Calculated properties

We ran DFT-r2SCAN on SrMgAsF (P4/nmm, #129) and found that its ρ is 4.11 g/cm³, its formation energy with respect to competing phases is 19 meV per atom and its cohesive energy (E$_{coh}$) is 4.11 eV/atom.

We ran r2SCAN+U on K$_{3}$Cr$_{4}$F$_{12}$ (Amm2, #38) and found that its magnetization M is 0.8 μ_B/atom.